We ran HSE06 on wolframite-type scandium niobate and found that its average distance d_avg from Sc to the 6 nearest atoms is 2.119 Å.
When Lu2Sc4Bi3Te3 in C2/m is calculated with r2SCAN, the average distance d_avg from Sc to the 6 nearest atoms is 2.994 Å and the average distance d_avg from Lu to the 6 nearest atoms is 3.032 Å.
When La4Sc2O9 in Cm is calculated with HSE06, the average distance d_avg from Sc to the 6 nearest atoms is 2.344 Å and the average distance d_avg from La to the 6 nearest atoms is 2.480 Å.
We ran r2SCAN on ScAlNb2O8 in P2 and found that its average distance d_avg from Sc to the 6 nearest atoms is 2.096 Å and its average distance d_avg from Al to the 6 nearest atoms is 1.943 Å.